Calculated properties

Ba2ZrPbO6 in P4/mmm by DFT (PBEsol) => ρ_calc 7.315 g/cm^3, mean nearest-neighbour distance 2.275 Å, lattice parameter along the a axis 4.242 Å, c-axis lattice parameter 8.441 Å, Pb-site bond length averaged over the 4 nearest neighbours 2.121 Å
Bi7AsS4 in P3m1 by PBE+D3(BJ) => ρ_calc 8.431 g/cm^3, mean nearest-neighbour distance 2.909 Å, lattice parameter along the a axis 4.031 Å, c-axis lattice parameter 23.32 Å, d_avg (S site to first-shell neighbours) 2.955 Å
FeCoSb4 in P2/m by DFT (PBEsol) => ρ_calc 8.542 g/cm^3, mean nearest-neighbour distance 2.526 Å, lattice parameter along the a axis 5.681 Å, unit cell dimension b 3.221 Å, c-axis lattice parameter 6.394 Å, angle β between the conventional lattice vectors a and c 90.15 deg
Na2AuAgZn2 in P-6m2 by DFT (PBE) => ρ_calc 6.701 g/cm^3, mean nearest-neighbour distance 2.835 Å, lattice parameter along the a axis 4.691 Å, c-axis lattice parameter 6.262 Å, Na-site bond length averaged over the 14 nearest neighbours 3.129 Å
B20 RuGe, biaxial ε_∥ = -3%, (001) plane by DFT (PBEsol) => ρ_calc 10.47 g/cm^3, mean nearest-neighbour distance 2.421 Å, min. Ge–1NN distance 2.421 Å, longest Ge bond length in the first coordination shell 3.045 Å, ε_⊥ (normal to the (001) plane) 4.000 %
InScAlN3 in Cm by DFT (PBE) => ρ_calc 4.659 g/cm^3, mean nearest-neighbour distance 2.000 Å, lattice parameter along the a axis 12.40 Å, unit cell dimension b 3.391 Å, c-axis lattice parameter 7.958 Å, angle β between the conventional lattice vectors a and c 103.0 deg
GaP in P63/mmc by DFT (PBEsol) => ρ_calc 5.025 g/cm^3, mean nearest-neighbour distance 2.554 Å, lattice parameter along the a axis 3.557 Å, c-axis lattice parameter 6.075 Å, minimum Ga–neighbor distance d_min 2.554 Å; vs observed: GaP (F-43m): density 4.14 g/cm³
BaLaBiH8 in C2 by DFT (PBEsol) => ρ_calc 5.452 g/cm^3, mean nearest-neighbour distance 2.278 Å, lattice parameter along the a axis 6.851 Å, unit cell dimension b 10.70 Å, c-axis lattice parameter 4.188 Å, angle β between the conventional lattice vectors a and c 101.9 deg